Calculated properties

rev-vdW-DF2 predicts that AuCuSn2 (space group Pnnm) (remark: doubtful: it includes the strain energy of another functional's geometry) has a formation energy from the elements of -0.01 eV per atom.
HSE06@PBE predicts that the (110) surface of In2Si2O7 (space group C2/m) (5.2 Å film) has a theoretical energy gap of 3.74 eV.
r2SCAN gives Li4TeSeO8 (space group Amm2) a formation energy from the elements of -1.55 eV per atom.
PET-OMat-S+D3(BJ) (machine-learned potential) gives a 2D sheet of ordered In0.5Ga0.5Se0.5Te0.5 (space group R3m) (2 ML) a cleavage energy of 0.32 J m⁻².
PET-MAD-S 1.6 (machine-learned potential) gives IrCu2Al3 (space group Cmmm) a minimum optical phonon frequency ω_min at the Γ point (imaginary modes negative) of 13.85 cm-1.
HSE06 gives a neutral I vacancy in GeBrI (space group P3m1) (27-atom cell) a theoretical largest gap near EF of 1.358 eV, a theoretical highest occupied to lowest unoccupied eigenvalue gap of 0.374 eV, a net magnetic moment of the simulation cell (spin only) of 1 Bohr magnetons and a maximum site-projected spin moment of 0.103 Bohr magnetons.
vdW-DF-C09 predicts that the (100) surface plane of lanthanum rhodium germanide (LaRhGe3) (space group I4mm) (6.6-Å-thick slab) (remark: doubtful: it includes the strain energy of another functional's geometry) has a surface energy γ of 1.28 J m⁻².
PBEsol+D3(BJ)-ATM predicts that the (11-20) surface of Ge3Si (space group R3m) (11.8 Å film, hydrogen-capped) has an electron affinity of 3.48 eV.